First-principles data

Pt2ReGa (space group Fm-3m, No. 225), using the Pt2MnGa cell parameters by MS2 => D(E) averaged from about 0.2 eV below to about 0.2 eV above EF 1.036 states/eV per atom, Fermi velocity averaged over the Fermi surface 3.151 10⁵ m/s, maximum atom-resolved spin moment 0.036 Bohr magnetons
ordered AuGaS0.5Se1.5 (space group P3m1, No. 156) by LDA => formation energy from the elements -0.17 eV atom⁻¹
wurtzite AlP (space group P63mc, No. 186) by PBE0 => theoretical minimum direct band gap 3.946 eV; vs experiment: AlP (F-43m): smallest direct gap = 3.62 eV
In3AlGa2P6 (space group P31m, No. 157) by HSE06@PBE => theoretical energy gap 1.76 eV